crystal & system & functional & remark & ¹⁷O quadrupole coupling C_Q (eQV_zz/h) [MHz] \\
\hline
amorphous phase of InGaZnO$_{4}$ (270 K/ps quench) & O atom (bonded to 2 In and 1 Zn; 2.81 Å from the defect) at interstitial H (charge +1; as a hydroxyl; nearest metals Ga at 2.3 Å, Ga at 2.7 Å, Zn at 2.7 Å, In at 2.8 Å and Zn at 3.0 Å) & HSE06 on r2SCAN geometries & such values missed their lab check; a learned potential made the glass & 5.24 \\